Simulation summary

[r²SCAN] Ni3Sn-type Ti3In: average DOS within approximately ±0.2 eV of the Fermi level = 0.875 states/eV per atom
[r2SCAN-L] LaAuGa6 in P4/mmm, +2% biaxial strain in the (100) plane, other dimensions held: average DOS within approximately ±0.2 eV of the Fermi level = 0.286 states/eV per atom, strain energy = 6.215 meV per atom, mean in-plane normal stress in the tension-positive convention = 2.946 GPa
[v2-sregTM] TaWSe2Te2 in P3m1, +1% biaxial strain in the (0001) plane: average DOS within approximately ±0.2 eV of the Fermi level = 0.501 states/eV per atom
[DFT-LDA] TaAgZn2 in P4mm: average DOS within approximately ±0.2 eV of the Fermi level = 0.319 states/eV per atom, Fermi-surface average of v_F = 6.942 10⁵ m/s